1. Sc3RbCu2O6 (space group C2/m, monoclinic): PBEsol (remark: doubtful: it relaxed to a cell whose proportions differ from the given one's by over 8%) cell volume per atom 14 Å^3/atom